With PBEsol on r²SCAN+rVV10 geometries, we obtain for rutile TiO2 with 2 Zn for Ti and 4 Ta for Ti in 12 formula units (lowest arrangement found, stress-free, space group Cmm2, the ideal rutile cell's axes a ≤ b) (remark: not checked against measurements) a mean Born effective charge of Zn along a of 2.48 e, a mean Born effective charge of Zn along b of 2.48 e, a mean Born effective charge of Zn along c of 2.79 e, a mean Born effective charge of O along a of -2.95 e, a mean Born effective charge of O along b of -2.95 e and a mean Born effective charge of O along c of -3.16 e. With PBEsol on r²SCAN+rVV10 geometries, we obtain for TiO$_2$ in the rutile structure with Zn on 1 of the Ti sites and 1 O site left vacant in 8 formula units (lowest-energy configuration in the search, zero-stress geometry, symmetry Cm, a ≤ b along the parent rutile axes) (remark: not checked against measurements) a mean Born effective charge of Zn along a of 2.47 e, a mean Born effective charge of Zn along b of 2.47 e, a mean Born effective charge of Zn along c of 2.36 e, a mean Born effective charge of Ti along a of 5.57 e, a mean Born effective charge of Ti along b of 5.57 e and a mean Born effective charge of Ti along c of 6.49 e.